1. S vacancy near the interface of a-HfO₂ on ML WS₂, 1.5 Å into monolayer WS₂ from interface 1, site bonded to 3 W: HSE06+D3(BJ) (remark: one site in one model; this method missed its lab check) vertical level above valence band of monolayer WS2 (charge 0 to -1) 1.77 eV, relaxation energy after the vertical transition (charge 0 to -1) 0.24 eV, vertical level above valence band of monolayer WS2 (charge -1 to 0) 1.30 eV, relaxation energy after the vertical transition (charge -1 to 0) 0.23 eV, mass-weighted displacement ΔQ between the charge states (0/-1) 2.4 amu^½ Å